Simulation summary

| Crystal | Space group | Case | Functional | Remark | Elastic Debye temperature [K] |
|---|---|---|---|---|---|
| orthorhombic PbBr2 | - | at a pressure of 4 GPa | r2SCAN | - | 155.1 |
| cubic Ca2AgCd | Fm-3m, No. 225 | - | PBEsol | - | 213.6 |
| tetragonal Y4Cu4O4SSe3 | P4mm, No. 99 | - | PBEsol | - | 344.3 |
| monoclinic KNaMg2Sn4O10F2 | C2/m, No. 12 | - | PBEsol | - | 277.4 |
| Sn2Pb2S3Se | Pmmm | - | LDA | - | 246.4 |
| tetragonal ordered NbW0.5Mo0.5 | P4mm, No. 99 | - | PBEsol | - | 365.5 |
| rhombohedral Mg2Hg2ZnS5 | R3m, No. 160 | - | PBEsol | - | 227.6 |
| rhombohedral BeCd4Se5 | R3m, No. 160 | - | PBEsol | - | 194.2 |
| orthorhombic ordered Ta0.5Nb0.5C | Pmmn, No. 59 | - | r2SCAN | - | 680.8 |
| orthorhombic ordered Sn0.1Ge0.3Si0.6 | Imm2, No. 44 | - | PBEsol | - | 422.2 |
| rhombohedral MgCdZn3Te5 | R3m, No. 160 | - | PBEsol | - | 196.1 |
| tetragonal Ta3C2 | P4/mbm, No. 127 | - | PBEsol | - | 457.6 |
| ZnGeN2 | R-3m | - | PBEsol | - | 587.6 |
| orthorhombic Cd5Hg2S6Se | Imm2, No. 44 | - | PBEsol | - | 194.2 |
| orthorhombic Sc2HfN2 | Immm, No. 71 | - | PBEsol | - | 541.1 |
| monoclinic Hf2NiS4 | Cm, No. 8 | - | PBEsol | - | 320.9 |
| rhombohedral NaRuF6 | R-3, No. 148 | - | PBEsol | doubtful: it relaxed to a cell whose proportions differ from the given one's by over 8% | 176.8 |
| orthorhombic IrGa2 | Immm, No. 71 | - | MACE-MPA-0 (machine-learned potential) | - | 189.0 |
| orthorhombic GaAl3N3P | Amm2, No. 38 | - | r2SCAN | - | 710.0 |
| AgTlTe | P4/nmm | - | MACE-MPA-0 (machine-learned potential) | - | 80.82 |
| rhombohedral CdScS2 | R-3m, No. 166 | - | LDA | - | 318.3 |
| cubic ZrWNb2 | Fm-3m, No. 225 | - | PBEsol | - | 250.3 |
| ZrCuIn2 | P4/mmm | - | PBEsol | - | 327.8 |
| trigonal MgCd3SeTe3 | P3m1, No. 156 | - | PBEsol | - | 164.9 |